Crystal, Functional, Remark, Length of the breaking Mo-F bond in the transition state [Å], d(F–B) at the transition state for the incipient bond [Å], "Imaginary frequency of the transition state (magnitude, rigid slab) [cm-1]", "q_ads(TS), net Bader charge [e]", Zero-point vibrational energy correction to the forward reaction barrier [eV]
MoF6* + B* → MoF5* + BF* step on the (110) surface of Mo, rev-vdW-DF2, further bonds break past the saddle, 1.95, 2.13, 146, -1.62, -0.04